DFT results

[MS0] Cs4CdIn2Cl12 (R-3m), at the lattice parameters of Cs4CdBi2Cl12: computed smallest direct gap = 2.352 eV
[PET-OMat-S (machine-learned potential)] Zn6NPBi2 (Fm-3m): formation energy = 0.3 eV per atom
[PBEsol+D3(BJ)] C7H7NO2S4 (P21/c) (remark: doubtful): hole mass (harmonic mean over directions) = 4.622 m_e
[rev-vdW-DF2] NbW3S7Se (P3m1), under 1 GPa: change in volume = -2.053 %
[HSE06+BSE] Ca2AlBiO6 (R3): binding energy of the lowest direct exciton = 0.594 eV, energy of the lowest bright exciton = 2.645 eV
[LDA] Co3Cu5 (P4/mmm): net magnetic moment = 0.6 μB per atom
[r2SCAN] ZrTiO4 (P21), +1.12% [010]/[001] shear strain: mean distance to the nearest neighbour = 1.967 Å, shortest distance from Ti to its first shell of neighbours = 1.835 Å, longest distance from Ti to its first shell of neighbours = 2.291 Å
[HSE06] In5AlGa2PAs7 (Pm), under biaxial strain of -1.5% in the (100) plane: computed band gap = 0.9 eV
[rev-vdW-DF2] Hf3SSe2Te3 (P3m1), -1.6% biaxial strain in the (0001) plane: density of states within about 0.2 eV of the Fermi level = 0.259 states/eV per atom, energy relative to the unstrained cell = 5.405 meV/atom, mean in-plane stress, positive in tension = -2.037 GPa
[MACE-MPA-0 (machine-learned potential)] Mo3Ru2 (R-3m): formation energy = 0.2 eV per atom
[r2SCAN] Sc4Sb2SiP (P-3m1): density of states within about 0.2 eV of the Fermi level = 0.349 states/eV per atom, shear modulus (Hill average) = 36.05 GPa, Young's modulus (Hill average) = 93.82 GPa, elastic constant C11 = 101.7 GPa, elastic constant C12 = 56.29 GPa, elastic constant C13 = 67.70 GPa
[LDA] Lu2IrCo (P4/mmm): volume = 17 Å³ per atom